Calculated properties

1. α-cristobalite SiO2(101) slab bearing 4.9 single silanols (≡Si-OH) per square nanometer of surface, band of the O-H stretch of hydrogen-bonded OH bonded to Si (one mode per cell) at the reacting site before the step O-HfCl3* + MeOH → O-HfCl2(OMe)* + HCl (earlier: HfCl4 binds at O-H and loses Cl as HCl), 1.6 nm² cell: r²SCAN+rVV10 (remark: not checked against measurements) out-of-plane IR intensity per cell 110 km/mol
2. amorphous InGaZnO4 with 6.9 OH per nm², band of the Ga-O stretch of OH bonded to Ga (one mode per cell) at the reacting site before the step O-SiH2(NEt2)* + H2O → O-SiH2(OH)* + HNEt2 (earlier: SiH2(NEt2)2 binds at O-H and loses NEt2 as HNEt2), 1.2 nm² cell: PBEsol (remark: not checked against measurements; one small patch, and a learned potential made the glass; rough, from few k-points) total in-plane IR intensity per cell (both components added) 180 km/mol
3. Si(110), with one H on each top Si atom, band of the bend of SiH bonded to three Si (4 modes per cell) at the reacting site after the step Si-H* + SiMe3(NMe2) → Si-SiMe3* + HNMe2, 1.3 nm² cell: r²SCAN+rVV10 (remark: not checked against measurements; the product may have lower forms) out-of-plane IR intensity per cell 1.3 km/mol
4. bare (0001)-oriented Ru, band of the umbrella of CH3 bonded to C (2 modes per cell) at the reacting site after the step ZnEt* → Zn* + Et* (earlier: ZnEt2 dissociates at its bond to Et), 1.0 nm² cell: PBEsol (remark: not checked against measurements; the product may have lower forms) out-of-plane IR intensity per cell 1.5 km/mol
5. β-Si3N4(0001) with 6.0 NH2 and 6.0 NH per nm², band of the antisymmetric Si-N stretch of NH2 bonded to two Si (one mode per cell) at the reacting site after the step N-MoCl4* + NH3 → N-MoCl3(NH2)* + HCl (earlier: MoCl5 binds at N-H and loses Cl as HCl; one surface proton had also moved), 1.5 nm² cell: PBEsol (remark: not checked against measurements; the product may have lower forms; less sure, as it couples to atoms that were held) out-of-plane IR intensity per cell 0.3 km/mol
6. W(110)-(2×1)-O surface, 0.5 ML O in threefold hollows, band of the umbrella of CH3 bonded to Si (3 modes per cell) at the reacting site after the step SiMe3(NMe2) → SiMe3* + NMe2*, 1.1 nm² cell: PBEsol (remark: not checked against measurements; the product may have lower forms) out-of-plane IR intensity per cell 14 km/mol
7. bare (111)-oriented Ir, band of the symmetric C-H stretch of CH2 bonded to C and Ir (one mode per cell) at the reacting site after the step ZnEt* → Zn* + Et* (earlier: ZnEt2 dissociates at its bond to Et), 1.0 nm² cell: rev-vdW-DF2 (remark: not checked against measurements; the product may have lower forms) out-of-plane IR intensity per cell 1.3 km/mol
8. bare (110)-oriented Mo, band of the antisymmetric W-Cl stretch of Cl bonded to Mo and W (one mode per cell) at the reacting site after the step WCl5 → WCl4* + Cl*, 1.1 nm² cell: r²SCAN+rVV10 (remark: not checked against measurements; the product may have lower forms) out-of-plane IR intensity per cell 0.0 km/mol
9. clean Si0.75Ge0.25(001)-(2×1) surface, band of the rock of AsH2 bonded to Si (one mode per cell) at the reacting site after the step AsH3(g) → AsH2* + H* (at the two atoms of one dimer (bare Si and bare Si)), 2.4 nm² cell: r²SCAN+rVV10 (remark: not checked against measurements; the product may have lower forms) out-of-plane IR intensity per cell 1.7 km/mol
10. hydroxylated α-Al2O3(0001) slab bearing 15.3 bridging OH per square nanometer of surface, band of the O-H stretch of hydrogen-bonded OH bonded to two Al (the higher in wavenumber of 2 such; one mode per cell) at the reacting site before the step O-SiMe3* + Al2Me6 → O-Al2Me5* + SiMe4 (earlier: SiMe3(NMe2) binds at O-H and loses NMe2 as HNMe2), 1.4 nm² cell: r²SCAN+rVV10 (remark: not checked against measurements) out-of-plane IR intensity per cell 140 km/mol
11. hydroxylated MgO(111), with 13.1 bridging OH per nm², band of the rock of CH3 bonded to N (mixed with the antisymmetric N-C stretch of CH3 bonded to N; the 3rd highest in wavenumber of 3 such; 6 modes per cell) at the reacting site after the step O-H* + Hf(NMe2)4 → O-Hf(NMe2)3* + HNMe2, 0.9 nm² cell: r²SCAN+rVV10 (remark: not checked against measurements; the product may have lower forms) out-of-plane IR intensity per cell 0.6 km/mol